According to DFT-HSE06, substitutional Pt on the Pd site (site 1 of 2) in RhPd₃ in I4/mmm (1/24 substitution) has an electronic density of states near the Fermi level (within about 0.4 eV) of 0.575 states/eV per atom, a spin polarisation of the electronic states near the Fermi level of -69.12 %, a cell spin magnetic moment of 23.3 μ_B and a highest spin magnetic moment among all atomic sites of 1.598 μ_B.